Q: What does r2SCAN meta-GGA give for Os₄Au₅ in I4/mmm?
A: The density is 20.14 g/cm3, the ⟨dNN⟩ is 2.662 angstrom, the cell length a is 8.604 angstrom, the lattice parameter c is 3.889 angstrom and the avg. NN distance at the Au site (12 neighbors) is 2.869 angstrom.

Q: What does N12 give for NaFeClBr₃ in P1 (at the lattice parameters of AgFeClBr₃)?
A: The magnetization M is 0.00 μB/atom.

Q: What does PET-OMat-S+D3(BJ) (machine-learned potential) give for Ga2O3 in Pnma (+2.25% uniaxial strain along [100], other dimensions held)?
A: The E_strain is 4.807 meV/atom and the stress along the uniaxial loading direction (positive for tension) is 5.742 GPa.

Task: estimate the EAM (force field) result for Fe3Co6Ni2Pd4 in P1.
Answer: lowest optical-branch frequency at the BZ center (negative for an imaginary mode) 60.79 cm^-1

Q: What does mBEEF give for AgInSn in C2/m (under uniaxial strain of +2% in the [001] direction)?
A: The DOS within ~0.2 eV of EF is 0.446 states/eV per atom.

Q: What does HSE06+D3 give for C₁₄H₂₄Si₂ in C2/m (remark: doubtful)?
A: The electron effective mass is 2.33 m_0.

Q: What does vdW-DF2 give for C₆H₂B₂Cl₂O₄ in P1̄ (under 2 GPa pressure)?
A: The electron effective mass is 1.84 m_0.

Q: What does GAM give for FrAg2CuTe2 in C2/m (remark: doubtful: it relaxed to a cell whose proportions differ from the given one's by over 8%)?
A: The electron effective mass is 0.29 m_0.